Computed values

crystal	symmetry	case	method	remark	result
Zr2CoSi	Pmc21	neutral Si vacancy, 32-atom cell, from the pure elements	hybrid DFT (HSE06)	doubtful: it includes the strain energy of another functional's geometry	E$_{form}$ 3.25 eV
(110)-oriented PtRh$_5$ surface	P4/mmm, no. 123	5.7 Å thick film	DFT (PBEsol)	-	mean density of states in a window of roughly ±0.2 eV centred on E$_F$ 1.598 states/eV per atom
Ag$_4$Au$_4$Pd	I4/mmm, no. 139	Pt$_\text{Ag}$ center, on 1 of 12 sublattice sites	DFT (PBEsol)	-	ΔE$_{sub}$ 0.23 eV
Rb2ZrCl4Br2	C2/m	-	PET-OMAD-S+D3(BJ) (machine-learned potential)	doubtful; without LO-TO splitting	highest optical phonon frequency at Γ 316 cm-1
Al$_4$Ag$_3$	R3, no. 146	neutral Al$_\text{i}$ center, calculated in a cell of 28 atoms	r2SCAN+SOC	-	mean density of states in a window of roughly ±0.4 eV centred on E$_F$ 0.311 states/eV per atom
Ag$_6$Ca$_5$Sr	P2/m, no. 10	neutral Sr$_\text{Ca}$ center (site 3 of 3), pure-element reservoirs, 24-atom supercell	hybrid DFT (HSE06)	doubtful: it includes the strain energy of another functional's geometry	E$_{form}$ 0.29 eV
(001)-oriented In$_6$TiSc$_5$ surface	Immm, no. 71	19.9 Å thick film	SOGGA	-	total magnetic moment per atom 0.17 Bohr magnetons per atom
ordered GaP$_{0.875}$As$_{0.125}$	R3, no. 146	neutral Va$_\text{P}$ center (site 1 of 3), pure-element reservoirs, 32-atom supercell	DFT (PBEsol)	-	E$_{form}$ 2.30 eV